Calculated properties

crystal  symmetry  theory  lowest zone-center optical phonon frequency (negative if imaginary) [cm^-1]
monoclinic SnTaNbO6  Cm  MACE-MPA-0 (machine-learned potential)  -44.98
Hf5Pd3  P4/mmm  MACE-MPA-0 (machine-learned potential)  46.20
tetragonal Co3Ni  I4/mmm  r2SCAN  197.5
Ba8ZnGa2  C2/m  PET-MAD-S 1.6 (machine-learned potential)  26.78
Co3Cu4  I4mm  PBEsol  86.26
orthorhombic Ti4NiAl7  Immm  PBEsol  115.1
tetragonal SrRuNiSi2  I-4m2  MACE-MPA-0 (machine-learned potential)  127.2
hexagonal VMoSi  P-62m  PBEsol  102.0
tetragonal ordered CuIn0.5Al0.5S2  I-42m  PBEsol  69.82
tetragonal HfIr8  I4/mmm  SevenNet-l3i5 (machine-learned potential)  87.07
CaRhIrSn2  P4/nmm  MACE-MPA-0 (machine-learned potential)  28.78
monoclinic SrCa3Zn  Cm  PBEsol  36.54